Simulation summary

LuScNb₂Si₂ [P2₁/m] was studied in r²SCAN, where its volume per atom equals 19.1 Å^3/atom.

Within r²SCAN, La6GdSe8 [Fm-3m] is found to have a magnetic moment per atom of 0.48 μB per atom.

Within HSE06, LaScAg₂Cd₂As₄ [P3m1] (at the lattice parameters of LaScAg₂Cd₂P₄) is found to have an average nearest-neighbor distance ⟨d_NN⟩ of 2.674 Å and a mean distance between the arsenic site and the 7 closest atoms of 2.754 Å.

Within PBEsol, CoAu5 [P4/mmm] is found to have a c13 of 165.4 GPa, a c33 of 193.5 GPa, a c44 of 42.05 GPa, a largest local spin magnetic moment μ_spin of 1.785 Bohr magnetons, a magnetocrystalline anisotropy K per atom (K > 0 for an easy axis) of 0.039 meV per atom and a MAE per unit volume (positive for easy-axis anisotropy) of 0.396 MJ/m³.

HfS₃ [Cmcm] (+1% isotropic strain within the (010) plane) was studied in PET-MAD-S 1.6+D3(BJ) (machine-learned potential), where its volume per atom equals 21.0 Å^3/atom.

Within r2SCAN+D3(BJ), ZrSHCl [R3m] is found to have a lattice parameter a of 3.497 Å, a c of 19.17 Å, a volumetric mass density of 3.920 g/cm^3 and an average nearest-neighbor distance ⟨d_NN⟩ of 2.311 Å.

Within r²SCAN, SrRu₂Ga₅ [Immm] is found to have a ΔH_f of -0.36 eV per atom.

fergusonite LaNbO₄ (shear strain of +0.75% between the [100] and [010] directions) was studied in PBEsol (remark: doubtful), where its hole eff. mass (directional harmonic avg.) equals 1.911 m0.